Calculated properties

* Zr3Ti3Ge2Sb (P-62m): DFT-HSE06 density of states within about 0.2 eV of the Fermi level 0.329 states/eV per atom
* CaLaAuCu (P3m1), on the lattice of CaLaIrCu: DFT-r2SCAN density of states within about 0.2 eV of the Fermi level 0.872 states/eV per atom, mean Fermi velocity 2.856 10⁵ m/s, Drude plasma energy (mean over directions) 3.361 eV, Drude plasma energy (in the basal plane) 3.431 eV, Drude plasma energy (along c) 3.216 eV, resistivity times mean free path, ρλ (mean over directions) 15.10 10⁻¹⁶ Ω m²
* diiron silicide (P-3m1), (0001) plane strained biaxially by -0.5%: DFT-PBEsol density of states within about 0.2 eV of the Fermi level 0.570 states/eV per atom, spin polarisation near the Fermi level 55.24 %, largest spin moment on one atom 2.545 μB, energy relative to the unstrained cell 0.926 meV/atom, mean in-plane stress, positive in tension -2.819 GPa
* IrSb (P63/mmc), +2.4% uniaxial strain along [1-100]: WC density of states within about 0.2 eV of the Fermi level 0.496 states/eV per atom, mean Fermi velocity 7.214 10⁵ m/s
* HfCo3Zn2 intermetallic (P4/mmm), in the VCo3Zn2 lattice: DFT-r2SCAN density of states within about 0.2 eV of the Fermi level 0.440 states/eV per atom
* HfZr2Se3Te3 (P3m1), at 4.5 GPa: DFT-PBEsol density of states within about 0.2 eV of the Fermi level 0.285 states/eV per atom
* Sc2SbBi (P63/mmc), (0001) in-plane biaxial strain of +1.5%, no out-of-plane cell relaxation: rSCAN density of states within about 0.2 eV of the Fermi level 0.188 states/eV per atom
* Mg2Y intermetallic (I4/mmm): DFT-r2SCAN density of states within about 0.2 eV of the Fermi level 0.772 states/eV per atom, mean Fermi velocity 4.839 10⁵ m/s, Drude plasma energy (mean over directions) 4.805 eV, Drude plasma energy (in the basal plane) 4.967 eV, Drude plasma energy (along c) 4.464 eV, resistivity times mean free path, ρλ (mean over directions) 13.05 10⁻¹⁶ Ω m²
* TiMo2Se6 (P3m1), -1.5% biaxial strain in the (0001) plane, other dimensions held: DFT-r2SCAN density of states within about 0.2 eV of the Fermi level 0.134 states/eV per atom
* Heusler Co2MnSb (Fm-3m), at 1.5 GPa: DFT-r2SCAN density of states within about 0.2 eV of the Fermi level 0.193 states/eV per atom, mean Fermi velocity 8.278 10⁵ m/s, spin polarisation near the Fermi level 99.88 %, largest spin moment on one atom 3.658 μB
* Y3PdAg2 intermetallic (P4/mmm), P = 0.5 GPa: r²SCAN-L density of states within about 0.2 eV of the Fermi level 0.721 states/eV per atom
* TiCu3S4 (titanium copper sulfide) (P-43m): DFT-HSE06 (remark: doubtful: the average over energy may be far from the value at the Fermi level itself, and can even change the other way) density of states within about 0.2 eV of the Fermi level 0.641 states/eV per atom
* LaPtSn (P-6m2), -3.6% biaxial strain in the (11-20) plane, other dimensions held: r²SCAN+rVV10 density of states within about 0.2 eV of the Fermi level 0.412 states/eV per atom, mean Fermi velocity 4.918 10⁵ m/s, energy relative to the unstrained cell 43.00 meV/atom, mean in-plane stress, positive in tension -8.452 GPa
* Lu2CuAl3 intermetallic (P3m1), in the Y2CuAl3 lattice: PBEsol+SOC density of states within about 0.2 eV of the Fermi level 0.397 states/eV per atom
* CaPt2Ge2 (calcium platinum germanide) (I4/mmm): DFT (LDA) density of states within about 0.2 eV of the Fermi level 0.501 states/eV per atom
* IrRhCdGa intermetallic (F-43m): DFT-PBEsol density of states within about 0.2 eV of the Fermi level 0.301 states/eV per atom, mean Fermi velocity 7.560 10⁵ m/s, shear modulus (Hill average) 63.14 GPa, Young's modulus (Hill average) 171.7 GPa, elastic constant C11 273.6 GPa, elastic constant C12 169.7 GPa
* D022 niobium trialuminide, (110) plane strained biaxially by -1.6%: r²SCAN+D3(BJ) density of states within about 0.2 eV of the Fermi level 0.139 states/eV per atom, energy relative to the unstrained cell 9.527 meV/atom, mean in-plane stress, positive in tension -6.335 GPa
* V2Ag (Fmmm): HSE12s density of states within about 0.2 eV of the Fermi level 0.511 states/eV per atom, mean Fermi velocity 4.323 10⁵ m/s
* Ir3Mg (Cmmm), on the lattice of Ir3Zn: vdW-DF-cx density of states within about 0.2 eV of the Fermi level 0.740 states/eV per atom, mean Fermi velocity 5.209 10⁵ m/s
* Ta3Ir5 intermetallic (Amm2): MS2 density of states within about 0.2 eV of the Fermi level 0.539 states/eV per atom
* Hf2AgGa (Fm-3m): DFT-PBEsol density of states within about 0.2 eV of the Fermi level 0.413 states/eV per atom, mean Fermi velocity 2.365 10⁵ m/s, elastic constant C11 132.5 GPa, elastic constant C12 133.0 GPa, elastic constant C44 66.37 GPa
* LaCu intermetallic (R-3m): DFT-r2SCAN density of states within about 0.2 eV of the Fermi level 1.179 states/eV per atom, Drude plasma energy (along c) 2.652 eV, resistivity times mean free path, ρλ (mean over directions) 14.82 10⁻¹⁶ Ω m², resistivity times mean free path, ρλ (in the basal plane) 13.55 10⁻¹⁶ Ω m², resistivity times mean free path, ρλ (along c) 18.20 10⁻¹⁶ Ω m²
* SrTaIr intermetallic (P4/nmm): DFT-HSE06 density of states within about 0.2 eV of the Fermi level 0.548 states/eV per atom
* Zr3RhAl3Sn2 intermetallic (P-62m): PBEsol+SOC density of states within about 0.2 eV of the Fermi level 0.849 states/eV per atom